{"formula": "crystalline Al/a-HfSiO₄ gate stack, with 2 O/nm² at the interface", "xc": "r2SCAN", "remark": "a learned potential made the glass", "vacuum WF of the gate electrode with the dielectric removed [eV]": 4.186, "work per unit area to separate the interface without relaxation [J m⁻²]": 1.523}
{"formula": "β-AlIn0.25Ga0.75O3/β-(Al0.375Ga0.625)2O3 interface, coherently strained to (001)-oriented β-(Al0.375Ga0.625)2O3", "xc": "a dielectric-dependent hybrid + spin-orbit coupling", "remark": "this method failed a lab check: barrier for holes", "valence band offset of β-AlIn0.25Ga0.75O3 with respect to β-(Al0.375Ga0.625)2O3 [eV]": -0.053}
{"formula": "P63/mmc V2GaC(0001) on R-3m CuGaO2(11-20)", "xc": "r²SCAN+rVV10", "remark": "this method failed a lab check: work of separation", "work of separation W_sep [J m⁻²]": 3.15}
{"formula": "Cr on SiGe(110)", "xc": "r2SCAN", "interface energy per unit area [J m⁻²]": 1.17}
{"formula": "ScGa on top of GaN(0001)", "xc": "r2SCAN", "interface energy per unit area [J m⁻²]": -0.43}
{"formula": "crystalline W₃Au/a-ZrO₂ gate stack, with 4.5 O/nm² at the interface", "xc": "r2SCAN", "remark": "a learned potential made the glass", "vacuum WF of the gate electrode with the dielectric removed [eV]": 5.368, "work per unit area to separate the interface without relaxation [J m⁻²]": 2.483}
{"formula": "I-42d AgAlTe₂(101) on top of F-43m YNiBi(110)", "xc": "r²SCAN+rVV10", "work of separation W_sep [J m⁻²]": 1.08, "shortest distance across the interface [Å]": 2.33, "interface dipole [eV]": 0.76}
{"formula": "P6₃/m Si₃N₄(10-10)/P-3m1 BaMg₂Sb₂(10-11) heterojunction", "xc": "r²SCAN+rVV10 with HSE06 band edges", "valence band offset of Si₃N₄ with respect to BaMg₂Sb₂ [eV]": -2.35, "conduction band offset of Si₃N₄ with respect to BaMg₂Sb₂ [eV]": 2.27}
{"formula": "Bi on top of 3C-SiC(001)", "xc": "r2SCAN", "interface energy per unit area [J m⁻²]": 1.57}
{"formula": "Pbcn W₂C(101) on top of Cmcm TaB(001)", "xc": "r²SCAN+rVV10", "work of separation W_sep [J m⁻²]": 5.22, "shortest distance across the interface [Å]": 2.20, "contact potential difference [eV]": 0.59}
{"formula": "P4/nmm LaOCl(001) on top of Fm-3m Ni(110)", "xc": "r²SCAN+rVV10", "remark": "this method missed its lab check", "bulk static dielectric constant of the film material along the film normal": 10.5, "clamped-ion bulk permittivity of the film material in the film thickness direction": 3.95}
{"formula": "F-43m SiC(100)/P6₃cm YInO₃(10-10) heterojunction", "xc": "r²SCAN+rVV10 with HSE06 band edges", "valence band offset of SiC with respect to YInO₃ [eV]": 2.39, "conduction band offset of SiC with respect to YInO₃ [eV]": 1.04}